Computed values

Compound	Symmetry	System	Method	Remark	Result	experiment
Fe3Ir	R-3m	neutral Ir vacancy, 32-atom cell	vdW-DF-C09	-	density of states within about 0.4 eV of the Fermi level 0.896 states/eV per atom; spin polarisation near the Fermi level -7.90 %; net spin moment of the cell 68.66 μB; largest spin moment on one atom 2.767 μB	-
Sn2In	-	film, in (001) orientation,, about 7 Å thick	DFT (PBEsol)	-	work function 4.04 eV	-
MgTi2Mo	P4/mmm	-	optPBE-vdW	-	elastic constant C13 63.48 GPa; elastic constant C33 93.28 GPa; elastic constant C44 17.60 GPa; Poisson's ratio (Hill average) 0.353; longitudinal speed of sound in a polycrystal 5.111 km/s; transverse speed of sound in a polycrystal 2.434 km/s	-
Nb2HfC3	P-3m1, trigonal	(10-10) surface plane, 5.5 Å film	DFT (PBEsol)	-	surface energy 3.94 J/m2	-
SrSiO3	P-1	Se substituting for O (site 7 of 9), 1 in 18	HSE06 hybrid DFT	doubtful: it includes the strain energy of another functional's geometry	substitution energy 4.55 eV	-
CoRu2Mn3As3	Amm2, orthorhombic	-	r2SCAN meta-GGA	-	net magnetic moment 1.28 μB/atom	-
fcc nickel	-	-	WC	-	density of states within about 0.2 eV of the Fermi level 1.640 states/eV per atom; mean Fermi velocity 2.845 10⁵ m/s; spin polarisation near the Fermi level -79.36 %; largest spin moment on one atom 0.646 μB	ordered moment = 0.6 μB (fcc, for Ni, 0 K, neutron diffraction)
LaBaAsSe	R3m, rhombohedral	-	MACE-MPA-0 (machine-learned potential)	-	elastic constant C44 36.88 GPa; Poisson's ratio (Hill average) 0.247; longitudinal speed of sound in a polycrystal 4.067 km/s; transverse speed of sound in a polycrystal 2.357 km/s; elastic Debye temperature 242.0 K	-
ZnHg3Te4	R3m, rhombohedral	(11-20) surface plane, 9.1 Å film	DFT (PBEsol)	-	electron affinity 4.15 eV	-
Ga2Co3Mn	Cmmm, orthorhombic	(010) surface plane, 17.8 Å film	DFT (PBEsol)	-	work function 4.87 eV	-
Ga2InP3	P2, monoclinic	S_P defect (next to 3 Ga and 1 In), 1 in 12	HSE06 hybrid DFT	-	calculated widest gap near the Fermi level 1.563 eV; calculated gap between filled and empty levels 0.000 eV	-
AlAu8	C2/m, monoclinic	(100) surface plane, 4.4 Å film	DFT (PBEsol)	doubtful	density of states within about 0.2 eV of the Fermi level 0.346 states/eV per atom	-
ZnAgAu2	P4/mmm, tetragonal	(110) surface plane, 6.3 Å film	r2SCAN+SOC	doubtful	density of states within about 0.2 eV of the Fermi level 0.261 states/eV per atom	-
Mo5B2As	I4/mcm	-	WC	doubtful: it includes the strain energy of another functional's geometry	formation energy -0.32 eV/atom	-
CuNiSrSi	R3m, rhombohedral	(11-20) surface plane, 4.0 Å film	optPBE-vdW	doubtful: it includes the strain energy of another functional's geometry	surface energy 1.10 J/m2	-
RbSbO2	C2/c	-	DFT (PBEsol)	-	formation energy -1.53 eV/atom	-
GaIn2ScN4	Cm, monoclinic	(010) surface plane, 6.4 Å film	HISS	-	calculated band gap 1.29 eV	-
TiYNO2	I212121, orthorhombic	neutral V_Ti defect, 40-atom cell	HSE06 hybrid DFT	-	calculated gap between filled and empty levels 1.432 eV; net spin moment of the cell 2 μB; largest spin moment on one atom 0.361 μB	-
Cu4AgCa	F-43m, cubic	Hf_Ca defect, 1 in 4	r2SCAN+SOC	-	density of states within about 0.4 eV of the Fermi level 0.449 states/eV per atom	-
Sn2Ir2Mg	P2/c, monoclinic	Sb_Sn defect (4-fold site), 1 in 12	rev-vdW-DF2	doubtful: it includes the strain energy of another functional's geometry	substitution energy 0.28 eV	-
MoNbSi2C4	P3m1, trigonal	Sb_Si defect (site 1 of 2), 1 in 8	r2SCAN+SOC	-	density of states within about 0.4 eV of the Fermi level 0.454 states/eV per atom	-
ScY2LaO6	Cm, monoclinic	(010) surface plane, 5.6 Å film	HSE06 hybrid DFT	-	mean distance to the nearest neighbour 2.124 Å; distance between the film's outermost nuclei 4.259 Å; shortest distance between two atoms 1.930 Å	-
AlAg2KF6	R-3, rhombohedral	Hg_Al defect, 1 in 4	DFT (PBEsol)	-	substitution energy 9.13 eV	-
Al4N3P	P3m1, trigonal	Ge_P defect, 1 in 4	DFT-LDA	-	density of states within about 0.4 eV of the Fermi level 0.151 states/eV per atom	-